First-principles data

Task: estimate the DFT-r2SCAN result for the (101) surface of EuRhIn (Pnma) (remark: on (101), next to Eu, In and Rh).
Answer: barrier to splitting adsorbed N2 in r2SCAN 2.24 eV, barrier to splitting gaseous N2 in r2SCAN 1.17 eV, energy of N2's fragments side by side in r2SCAN 0.46 eV and transition-state energy for splitting N2 in r2SCAN 1.168 eV